Crystal, Symmetry, Case, Theory, Remark, Result
O6 S1 Sb2, "C2/c, monoclinic", biaxially strained by -2.25% in the (010) plane, DFT-PBEsol, -, calculated Eg^dir 2.944 eV
In2 S2 Se1, "Immm, orthorhombic", with the lattice vectors of Sc2S2Se, PET-MAD-S 1.6 (machine-learned potential), without LO-TO splitting, highest-frequency Γ mode without LO–TO splitting 388 1/cm
PdCu3, I4/mmm, -, DFT-r2SCAN, -, density of states within about 0.2 eV of the Fermi energy 0.315 states/eV per atom; average Fermi velocity 8.348 10⁵ m/s; ħω_p (directional average) 7.251 eV; in-plane Drude plasma frequency 7.032 eV; Drude plasma energy ħω_p along the c axis 7.671 eV; ρ0λ averaged over transport directions 8.736 10⁻¹⁶ Ω m²
WMoIrCo, Pmmm, "+2.4% biaxial strain in the (001) plane, other dimensions held", PET-OMat-S (machine-learned potential), -, strain energy Es 28.94 meV per atom; mean biaxial stress (tension positive) 13.05 GPa
Mg1 P1 Sb1 Si1, "I2_12_12_1, orthorhombic", -, DFT-r2SCAN, -, ΔHf -0.3 eV per atom
S5 Se1 Sn3, "P3m1, trigonal", "+1.5% (0001) biaxial strain, out-of-plane dimension fixed", rVV10, -, strain energy Es 4.667 meV per atom; mean biaxial stress (tension positive) 1.995 GPa
Cd2 Mg1 Se2 Te2 Zn1, "Cm, monoclinic", -, DFT-r2SCAN, -, mean Te–neighbor distance (4 nearest neighbors) 2.756 angstrom; mean Se–neighbor distance (4 nearest neighbors) 2.622 angstrom
AlB2-type ZrB2, "P6/mmm, hexagonal", -, DFT-HSE06, -, density of states within about 0.2 eV of the Fermi energy 0.081 states/eV per atom
As1 C2 P1 Ti4, "P-6m2, hexagonal", -, DFT-r2SCAN, -, intrinsic resistivity at 300 K 55 uOhm cm
Au4 Ba2 Cd2 Hg1 Zn1, "C222, orthorhombic", -, DFT-r2SCAN, -, calculated bandgap energy 0.0 eV
Ag1 Cu1 Pt2, "Pmmm, orthorhombic", -, DFT-r2SCAN, without LO-TO splitting, highest-frequency Γ mode without LO–TO splitting 200 1/cm
Na2 S4 Sn1 Zn1, "I-42m, tetragonal", -, vdW-DF3-opt2, -, atomic volume 25 Å³/atom
Cr1 N1 Zr2, "R-3m, rhombohedral", -, SevenNet-0 (machine-learned potential), -, atomic volume 16 Å³/atom
Co2 V1 Zn1, "P4/mmm, tetragonal", -, RPA@r2SCAN, -, ΔHf -0.1 eV per atom
Ba1 Si3 Zn1, "I-4m2, tetragonal", -, r2SCAN+D4+SOC, -, ΔHf -0.2 eV per atom
As1 Co5, "Cmmm, orthorhombic", -, rev-vdW-DF2, -, magnetization M 1.0 μ_B/atom
Hf1 In4 V2, "I4/mmm, tetragonal", -, DFT (LDA), -, density of states within about 0.4 eV of the Fermi energy 0.696 states/eV per atom
Au1 Cl1 Cs2, "P4/mmm, tetragonal", -, SevenNet-l3i5 (machine-learned potential), -, shear modulus (VRH average) 5.57 GPa; Hill-averaged Young's modulus 14.53 GPa; single-crystal elastic constant C11 24.21 GPa; single-crystal elastic constant C12 6.32 GPa; single-crystal elastic constant C13 6.54 GPa; single-crystal elastic constant C33 23.59 GPa
Au2 Nb3 V1, "P1, triclinic", -, DFT-r2SCAN, -, density of states within about 0.4 eV of the Fermi energy 0.898 states/eV per atom; maximum phonon frequency at Γ (simulation cell) 244.6 1/cm; mixing energy relative to V2Au and Nb2Au in the C2/m structure 21.38 meV per atom
Al1 Au3 Sc4, "R-3m, rhombohedral", pressurized to 3 GPa, DFT-HSE06, -, density of states within about 0.2 eV of the Fermi energy 0.430 states/eV per atom
As1 Mn3 Sn1, "P-4m2, tetragonal", -, DFT-HSE06, -, ΔHf -0.1 eV per atom
Rb3SbF6, R3, -, PBEsol+D3, doubtful, mh* (harmonic average over directions) 5.601 m_e
Au1 Cu3 Li4, "P4/mmm, tetragonal", -, WC, -, calculated bandgap energy 0.0 eV
Nb1 O2 Sc6 Ta1, "Fm-3m, cubic", -, DFT-PBEsol, -, compression modulus 115 GPa
Al3 As1 N1 P1, "P3m1, trigonal", -, DFT-PBEsol, -, minimum optical phonon frequency ω_min at the Γ point (imaginary modes negative) 74.44 1/cm
C1 N2 Ta2 Ti1, "P-3m1, trigonal", -, DFT-PBEsol, -, density of states within about 0.2 eV of the Fermi energy 0.418 states/eV per atom; shear modulus (VRH average) 194.9 GPa; Hill-averaged Young's modulus 487.2 GPa; single-crystal elastic constant C11 578.7 GPa; single-crystal elastic constant C12 174.9 GPa; single-crystal elastic constant C13 224.8 GPa
Br1 Cl1 H2 Na4, "P2/m, monoclinic", pressurized to 6 GPa, DFT-HSE06, -, minimum optical phonon frequency ω_min at the Γ point (imaginary modes negative) 68.27 1/cm
Ag2 Mg1 Si2 Sr1, "P-3m1, trigonal", -, DFT-r2SCAN, -, atomic volume 21 Å³/atom
Ca3 Ga1 O1, "Pm-3m, cubic", biaxially strained by -1.6% in the (001) plane, DFT (LDA), -, density of states within about 0.2 eV of the Fermi energy 0.750 states/eV per atom
α-Rb2Te, Pnma, -, DFT-PBEsol, -, maximum phonon frequency at Γ (simulation cell) 102.2 1/cm
Pd2 Zn3 Zr1, "P4mm, tetragonal", -, DFT-PBEsol, -, atomic volume 15 Å³/atom
L12 TiPd3, -, uniaxial strain ∥ [111]: +3%, WC, -, calculated bandgap energy 0.0 eV